Computed values

| formula | space group | case | theory | remark | result |
|---|---|---|---|---|---|
| γ-InSe:As (R3m) with 6.25% of Se replaced by As (1.1 × 10^21 cm^-3) | - | bulk layered crystal, periodic array of neutral dopants, site beside 3 In (in its layer's lower half, along z), at the undoped r2SCAN+rVV10 lattice, site symmetry 3m, no spin-orbit coupling | r²SCAN on r²SCAN+rVV10 geometries | not checked against measurements; another form is close in energy, and other methods may prefer it | unfolded spectral weight at the Fermi level 61 %; projection of the band onto As atoms at the Fermi surface 19 %; percentage contribution of the replaced atom to the undoped band at the Fermi level 4.4 % |
| the reaction Ir(CH2CHCH2)3* → Ir(CH2CHCH2)2* + CH2CHCH2* on Ir(211) precovered with 5.5 H per nm² | - | 1.82 nm² cell | harmonic transition-state theory on RPBE//rev-vdW-DF2 | may be too fast, as any rise to the separated fragments isn't counted | log10(kf/s⁻¹) at 200 °C 11.3; log10(kf/s⁻¹) at 300 °C 11.6; log10(kf/s⁻¹) at 400 °C 11.8 |
| gaseous MeNHNH2 | - | name: methylhydrazine | binary-encounter-Bethe (BEB) theory on G0W0 levels//ωB97X-D3(BJ) | not checked against measurements | total electron impact ionisation cross-section at 70 eV 8.41 Å²; total electron impact ionisation cross-section at 100 eV 8.28 Å²; total electron impact ionisation cross-section at 200 eV 6.67 Å²; total electron impact ionisation cross-section at 500 eV 3.95 Å²; total electron impact ionisation cross-section at 1000 eV 2.40 Å² |
| zincblende boron monoarsenide | - | Sn_i, in the lowest form on its migration path | r²SCAN | not checked against measurements | relaxation volume ΔV_rel of the 0 charge state 39.6 Å^3 |
| 4H-carborundum | No. 186 | Si_C-H_i complex, in its lowest form at each charge | DD-r²SCAN | not checked against measurements | trace of the relaxation volume tensor for q = -1, EF at the VBM 18.3 Å^3; relaxation volume ΔV_rel of the -1 charge state, Fermi energy at the conduction band edge 17.9 Å^3; rate of change of the formation energy with equibiaxial tensile strain in (001), charge -1, Fermi level at the top of the valence band -430 meV/%; strain derivative of the defect formation energy for uniaxial stress along [100] (tensile strain positive), charge state -1, EF at the VBM, minimum over defect orientations -175 meV/%; maximum strain derivative of the defect formation energy over orientations, uniaxial tension along [100], charge state -1, Fermi level at the VBM -170 meV/% |
| zinc blende AlN with Zn on 25% of the cation sites and Ge on 25% of the cation sites | - | stress-free, one quasi-random Al24Zn12Ge12N48 cell | HSE06 on r²SCAN+rVV10 geometries | not checked against measurements | total energy relative to the wurtzite structure 15.0 meV per formula unit |
| orthorhombic antipolar ZrO2 (space group No. 61, Pbca) containing uncompensated oxygen vacancies on 1.56% of the O sublattice | - | clamped to the polar phase's (111) plane at 0% biaxial strain, in its own lowest orientation, Zr32O63 cell | r²SCAN+rVV10 | - | effective coordination number of Zr 6.7; average bond length of Zr 2.150 angstrom; effective coordination number of O 3.4; average bond length of O 2.148 angstrom |
| monoclinic hafnium(IV) oxide | - | Sc_Hf-Ta_Hf complex, charge +1, spin 1/2, about C1 symmetry, nucleus: O with 3 Hf at 2.04 to 2.15 Å, 2.76 Å from the atom with the most spin | HSE06 | - | smallest-magnitude principal value of the ¹⁷O hyperfine tensor 0.33 MHz; intermediate-magnitude principal value of the ¹⁷O hyperfine tensor 0.73 MHz; ¹⁷O principal hyperfine coupling constant (largest in magnitude) -26.9 MHz; core correction A1c to the ¹⁷O Fermi-contact hyperfine coupling 7.66 MHz |
| a-InGaZnO4 terminated by OH at an areal density of 6.9 nm⁻² | - | band of the rock of CH3 bonded to C (mixed with the C-C stretch of CH3 bonded to C; the highest in wavenumber of 3 such; one mode per cell) at the reacting site before the step O-H* + O-SiH2(NHtBu)* → (O)2SiH2* + tBuNH2 (earlier: SiH2(NHtBu)2 binds at O-H and loses NHtBu as tBuNH2), 1.2 nm² cell | PBEsol | not checked against measurements; one small patch, and a learned potential made the glass; rough, from few k-points | sum of the two in-plane components of the infrared intensity per cell 25 km/mol |
| amorphous multicomponent oxide with In, Ga and Zn cations in a mole ratio of 5:1:6 | - | O atom (bonded to 4 In; 2.27 Å from the defect) at an O vacancy (charge +2; the missing O was bonded to 3 In; nearest metals In at 2.1 Å, In at 2.3 Å, In at 2.4 Å, In at 3.0 Å and In at 3.2 Å) | r²SCAN | such values missed their lab check; a learned potential made the glass; the sign means little, as η is near 1 | ¹⁷O quadrupolar coupling constant C_Q 1.62 MHz; electric field gradient asymmetry parameter 0.92 |
| β-gallium sesquioxide | No. 12 | Li_Ga-Sn_Ga complex, charge +1, spin 1, on the Ga site with 4 O at a mean 1.84 Å and the Ga site with 6 O at a mean 2.00 Å, about Cs symmetry, nucleus: Ga with 6 O at 1.93 to 2.07 Å, 2.01 Å from the atom with the most spin, mean of 2 alike | PBEsol on HSE06 geometries | the isotropic part lacks core polarization | Fermi contact term for ⁶⁹Ga -28.5 MHz; Ga-69 dipolar hyperfine constant A_dip (A∥ = A_iso + 2A_dip) -0.31 MHz |
| clean (0001) surface of Co | - | reaction ZnEt* → Zn* + Et* (further dissociation; following ZnEt2 → ZnEt* + Et*; the grafted Zn is bonded to three Co of the surface), 0.84 nm² cell | transition-state theory on RPBE//r²SCAN+rVV10 | not checked against measurements | base-10 logarithm of the barrier-crossing rate constant in s⁻¹ at 100 °C -2.9; base-10 logarithm of the barrier-crossing rate constant in s⁻¹ at 200 °C 0.3; base-10 logarithm of the barrier-crossing rate constant in s⁻¹ at 300 °C 2.5; base-10 logarithm of the barrier-crossing rate constant in s⁻¹ at 400 °C 4.0 |
| molybdenum (Mo) | No. 229 | suspended (111)-oriented film, 1.18 nm in thickness,, 13 atomic layers, with 5.8 F atoms/nm² adsorbed in an ordered layer on the top face | RPBE on rescaled r²SCAN geometries | - | density of states at the Fermi energy per conductor atom 0.694 states/(eV atom) |
| gaseous SbCl3(OMe2)⁺ | - | doublet, cation of: trichloro(dimethyl ether)antimony | ωB97X-D3(BJ) | - | largest Cl–Sb–O bond angle 156 degrees |
| RuSi | Pm-3m | Hf migration by the vacancy mechanism, on Si's site, paired with a vacancy of Si | RPBE on r²SCAN geometries | not checked against measurements | solute–vacancy binding energy (positive = attractive) 0.22 eV |
| hexagonal lanthanum sesquioxide | - | Zr_La-H_i complex, charge -2 | r²SCAN | such values missed their lab check | O 1s binding energy shift relative to defect-free bulk in the initial-state approximation (single atom 0.4 Å from the defect centre) -0.12 eV; O 1s binding energy shift relative to defect-free bulk in the initial-state approximation (single atom 2.5 Å from the defect centre) -0.10 eV; initial-state O 1s BE shift vs. the perfect crystal (avg. of 2 atoms, 2.9 Å from defect center) -0.17 eV; O 1s binding energy shift relative to defect-free bulk in the initial-state approximation (single atom 3.4 Å from the defect centre) -0.37 eV; initial-state O 1s core-level binding-energy shift relative to the perfect crystal (single atom 3.5 Å from the defect center, lower value of the 2 inequivalent sites at that distance) -0.37 eV; oxygen 1s initial-state chemical shift in binding energy, referenced to the perfect lattice and averaged over the 2 atoms in the higher-valued of 2 distinct sets lying 3.5 Å from the centre of the defect 0.14 eV |
| baddeleyite (zirconium(IV) oxide) | - | N_O-Ta_Zr complex, in its lowest form at each charge | HSE06 | the pair may not be bound; not checked against measurements | trace of the relaxation volume tensor for q = +3, EF at the VBM 0.3 Å^3; relaxation volume ΔV_rel of the +3 charge state, Fermi energy at the conduction band edge -1.4 Å^3 |
| an O vacancy with 2 N in place of 2 O beside it near the interface of amorphous HfO2 on amorphous In2O3 | - | 0.0 Å into the amorphous HfO2 from interface 1 | HSE06 | one site in one model; one charge is only metastable; involves a charge at which two N have bonded as N2 or its anion; the defect moves or rebonds away from this site; includes a wider rearrangement of the stack; an unsure charge correction; its depth differs with its charge; this method missed its lab check | (+5/+3) charge transition level above the a-In2O3 VBM 2.09 eV |
| gaseous SeCl2 | - | name: selenium dichloride | binary-encounter-Bethe (BEB) theory on Hartree-Fock orbitals with an ωB97M-V threshold | this method missed its lab check | peak value of the total electron ionisation cross-section Q_ion 10.1 Å² |
| vitreous MgSiO3 | - | one triplet O2 molecule, at one cell's bottleneck, in a ring of 1 Mg, 4 Si and 5 O atoms, centred 1.8 Å from the nearest atom of the undisturbed glass, closest contact O to Mg 2.14 Å | r²SCAN on r²SCAN+rVV10 geometries | not checked against measurements; a learned potential made the glass; the search can miss sites where the gas takes an electron or reacts; a lower path may be missing | overall permeation barrier along the optimal minimum-energy path (MEP) through the glass, referenced to the isolated gas species 3.08 eV; diffusion barrier (highest point on the lowest-barrier path through the glass, relative to the lowest-energy site) 2.89 eV |
| MoF6 on the Si-terminated (110) surface of Mo3Si precovered with 5.2 I/nm² | - | 1.35 nm² cell | rev-vdW-DF2 | this method missed its lab check on clean surfaces | chemisorption or physisorption energy (negative if bound) -1.62 eV; weakening of adsorption relative to the clean surface (positive if weaker) 0.35 eV |
| amorphous SiO2 containing 1.4 free OH per nm² | - | reaction Si(hfac)4* + 4 H* (on O) → Si vacancy holding 4 H + Si(hfac)4(g) at a top Si atom (originally bonded to 4 O), 1.45 nm² cell | r²SCAN+rVV10 | not checked against measurements; a state may be metastable; another Si also takes a fifth neighbour, which the equation doesn't show; crowded by its periodic images; one patch of a glass that a learned potential made; the site is in a strained three-membered ring; the surface is metastable, as it has a lower form | desorption energy of the etching product 1.73 eV |
| Y2O3(111) (bixbyite, clean surface) | - | surface O atom (bonded to 3 Y, and to Si of the adsorbate; 0.2 Å above the adsorbate-free surface's top heavy atom) beside reacted SiMe3Cl (split into C3H9Si (on O and Y) and Cl (on Y)), coverage 0.52 per nm² | r²SCAN on r²SCAN+rVV10 geometries | other products may be lower | ground-state q_Bader(O) -1.59 e; O Bader charge (core-hole state, incl. hole charge) -0.92 e |
| amorphous multicomponent oxide with In, Ga and Zn cations in a mole ratio of 3:2:1 | - | O atom (bonded to 2 In, 1 Ga and 1 Zn; 3.66 Å from the defect) at interstitial H (charge +1; as a hydroxyl; nearest metals Zn at 2.3 Å, Ga at 2.4 Å, In at 2.6 Å, Ga at 3.0 Å and In at 3.0 Å) | HSE06 on r²SCAN geometries | such values missed their lab check; a learned potential made the glass | ¹⁷O quadrupolar coupling constant C_Q -2.67 MHz |